Calculated properties

tetragonal Ni$_{3}$P(110) on tetragonal ThOS(001) | r²SCAN+rVV10 (remark: this method failed a lab check: work of separation) | work of separation: 1.32 J/m²
P63/mmc BaAgSb(10-10) on P42/mnm ZnF2(100) | r²SCAN+rVV10 with HSE06 band edges | valence band discontinuity ΔE$_{v}$ (positive if higher in BaAgSb): 6.07 eV | conduction band discontinuity ΔE$_{c}$ (positive if higher in BaAgSb): 0.27 eV
SrHfO$_{3}$(001)/Os(0001) interface | r²SCAN+rVV10 (remark: this method failed a lab check: a work of adhesion's change between two substrates) | work of separation: 1.79 J/m² | work of adhesion (capped at twice the metal surface energy): 1.79 J/m² | wetting angle θ: 121 deg
a-ZrO$_{2}$–Lu$_{3}$W interface | r²SCAN with HSE06 band edges (remark: a learned potential made the glass; doubtful) | hole injection barrier: 4.336 eV
CuAlO$_{2}$(01$\bar{1}$2)/CuZn(110) interface | r²SCAN+rVV10 (remark: this method failed its lab check) | work of separation: 0.97 J/m² | work of adhesion (capped at twice the metal surface energy): 0.97 J/m² | wetting angle θ: 113 deg
MgPd on GaSb(001) | r²SCAN | interface energy E$_{int}$: 0.56 J/m²
MgO(001)/Ca(001) interface | r²SCAN+rVV10 (remark: this method failed its lab check) | work of separation: 0.36 J/m² | work of adhesion (capped at twice the metal surface energy): 0.36 J/m² | wetting angle θ: 110 deg
film of Ti$_{2}$N on diamond(111) | r²SCAN | interface energy E$_{int}$: 3.25 J/m²
C49-TiSi$_{2}$(010)/Si(001):Ga_Si, interface site, at a coverage of 1.69 × 10¹⁴ atoms cm⁻² | HSE (remark: a nearly equal site gives another shift; an idealized interface; the same calculation in r2SCAN failed its lab check) | Schottky barrier height for electrons: 0.75 eV | hole Schottky barrier height: 0.40 eV
a-HfO$_{2}$–crystalline IrTa interface, with 4.5 O/nm² at the interface | r²SCAN (remark: a learned potential made the glass; this method failed its lab check) | effective work function: 4.525 eV
GaAsSb (Sb fraction 0.1875)/Ge heterostructure on Ge(110) | HSE06 with spin–orbit coupling | valence band discontinuity ΔE$_{v}$ (positive if higher in GaAs$_{0.8125}$Sb$_{0.1875}$): -0.268 eV | calculated bandgap of GaAs$_{0.8125}$Sb$_{0.1875}$: 1.043 eV | calculated bandgap of Ge: 0.716 eV
In$_{0.75}$Ga$_{0.25}$As$_{0.1875}$P$_{0.8125}$/InAlAs (In fraction 0.1875) heterostructure on In$_{0.1875}$Al$_{0.8125}$As(001) | HSE06 with spin–orbit coupling | conduction band discontinuity ΔE$_{c}$ (positive if higher in In$_{0.1875}$Al$_{0.8125}$As): 0.474 eV | valence band discontinuity ΔE$_{v}$ (positive if higher in In$_{0.75}$Ga$_{0.25}$As$_{0.1875}$P$_{0.8125}$): 0.148 eV | calculated bandgap of In$_{0.75}$Ga$_{0.25}$As$_{0.1875}$P$_{0.8125}$: 1.347 eV | calculated bandgap of In$_{0.1875}$Al$_{0.8125}$As: 1.969 eV
a-Al$_{2}$O$_{3}$–crystalline TiAlN$_{2}$ interface, with 7 O/nm² at the interface | r²SCAN with HSE06 band edges (remark: a learned potential made the glass; doubtful) | hole injection barrier: 1.922 eV
NaCl-type InTe(111)/orthorhombic FeP$_{2}$(001) | r²SCAN+rVV10 with HSE06 band edges (remark: this method failed a lab check: a barrier's change between two metals on one substrate) | electron injection barrier: 0.79 eV | hole injection barrier: 0.83 eV
film of Y$_{3}$Ge$_{5}$ on Ga$_{2}$AsSb(110) | r²SCAN with HSE06 band edges (remark: this method failed a lab check: a barrier's change between two contacts on one III–V crystal; this method failed a lab check: a barrier's change between two nitrides or other such compounds on Si or Ge) | electron injection barrier: -0.11 eV | hole injection barrier: 0.52 eV
tetragonal ZnSnAs$_{2}$(101)/tetragonal ZnGeAs$_{2}$(101), fit 2 | HSE (remark: not checked against measurements) | valence band discontinuity ΔE$_{v}$ (positive if higher in ZnSnAs$_{2}$): 0.03 eV | conduction band discontinuity ΔE$_{c}$ (positive if higher in ZnSnAs$_{2}$): -0.36 eV
largely disordered La3Cr on amorphous HfO2 with 7 O/nm² between them | r²SCAN with HSE06 band edges (remark: a learned potential made the glass; doubtful) | hole injection barrier: 4.582 eV
film of Lu on O-terminated diamond(111) | r²SCAN with HSE06 band edges (remark: this method failed its lab check) | electron injection barrier: 3.78 eV | hole injection barrier: 1.52 eV
α-CaF$_{2}$(111) on ML HfSe$_{2}$ | r²SCAN+rVV10 (remark: an idealized interface; this method failed its lab check) | static (relaxed-ion) inverse interfacial capacitance: 6.0 m²/F | static EOT adder with relaxed ions: 2.1 Å
rhombohedral Al$_{2}$O$_{3}$(0001) on cubic NiAl(111), which rearranged | r²SCAN+rVV10 (remark: an idealized interface; this method failed its lab check) | inverse areal capacitance of the interface with ions held fixed: 1.1 m²/F | interface contribution to EOT (frozen ions): 0.4 Å
film of Ti$_{5}$Si$_{3}$ on Si(111), with Au segregation | r²SCAN with HSE06 band edges (remark: this method failed its lab check) | electron injection barrier: 0.39 eV | hole injection barrier: 0.73 eV
cubic PbSe(110) on α-SrTa$_{2}$O$_{6}$(001) | r²SCAN+rVV10 | work of separation: 0.59 J/m² | shortest distance across the interface: 2.60 Å | interface dipole potential: 0.44 eV
P-4m2 AlGaAs2(112) [zincblende (110)] on I-42d CuGaSe2(110), fit 2 | r²SCAN+rVV10 with dielectric-dependent hybrid r²SCAN band edges (remark: not checked against measurements) | valence band discontinuity ΔE$_{v}$ (positive if higher in AlGaAs$_{2}$): -0.03 eV | conduction band discontinuity ΔE$_{c}$ (positive if higher in AlGaAs$_{2}$): 0.51 eV
P63/mmc Pt2B(10-10) on P-4m2 AlInP2(100) [zincblende (110)] | r²SCAN+rVV10 with HSE06 band edges (remark: this method failed a lab check: a barrier's change between two metals on one substrate) | electron injection barrier: 1.36 eV | hole injection barrier: 0.83 eV